First-principles data

Compound & Space group & Case & Method & Remark & Result \\
\hline
wurtzite CdS & P63mc & Mo on Cd's site & HSE06 & - & zero phonon line (hole capture at charge +1) 1.31 eV; relaxation energy (hole capture at charge +1) 0.56 eV; mean phonon energy (hole capture at charge +1) 34 meV; lower bound on the Huang Rhys factor (hole capture at charge +1) 16.3; classical barrier to nonradiative capture (hole capture at charge +1) 0.25 eV; emission peak if radiative (hole capture at charge +1) 0.75 eV \\
MgAl2O4 spinel & Fd-3m, no. 227 & Cu_{Mg} center & r²SCAN with HSE06 band edges & this method missed its lab check on levels & zero phonon line (hole capture at charge -1) 4.05 eV; relaxation energy (hole capture at charge -1) 0.92 eV; mean phonon energy (hole capture at charge -1) 87 meV; lower bound on the Huang Rhys factor (hole capture at charge -1) 10.6; classical barrier to nonradiative capture (hole capture at charge -1) 2.66 eV; emission width at 300 K (hole capture at charge -1) 0.69 eV \\